Computed values

vdW-DF-cx predicts that TaMnSe5 (space group No. 11) (spins alternating (010) planes) (remark: doubtful: it includes the strain energy of another functional's geometry) has an energy relative to the ferromagnetic start of -2.19 meV per Mn atom.
r²SCAN gives MnAuZn6 (space group No. 123) (spins alternating (110) planes) (remark: doubtful: it includes the strain energy of another functional's geometry) an energy relative to the ferromagnetic start of -25.08 meV per Mn atom.